formula; symmetry; case; functional; remark; calculated minimum direct energy gap [eV]
Ti2Pt2GeSi; R3m; -; SCAN; -; 1.410
CdZn5SSe5; Pm; at the lattice parameters of MgZn5SSe5; r2SCAN; -; 1.764
beta-MoSi2; P6222; +2.4% biaxial strain in the (10-10) plane, other dimensions held; mBJ; doubtful: the gap is so narrow that the bands may be crossed or inverted; 0.556
Mg4ZnSe5 (magnesium zinc selenide); R3m; external pressure of 1.5 GPa; BLYP; -; 1.874
LiCuSe (lithium copper selenide); F-43m; at the lattice parameters of LiCuS; mBJ; -; 1.941
Al3PSb2; I-4m2; +0.5% biaxial strain parallel to (110); r2SCAN; -; 1.162
bismuth antimonate; Cmc21; -; DD-r2SCANH; -; 5.037
AgAl2Se3I; Cm; -; r2SCAN+D4; -; 1.997
CaZnP; C2/m; -; evGW0@r2SCAN; -; 1.633
CsTlTiF6 (cesium thallium titanium fluoride); P312; -; B3PW91; -; 5.633
SrZnAl2O5 (strontium zinc aluminum oxide); C2; -; HSE06; -; 4.676
KCd2GaSe4 (potassium cadmium gallium selenide); I-4; -; PBEsol; -; 0.658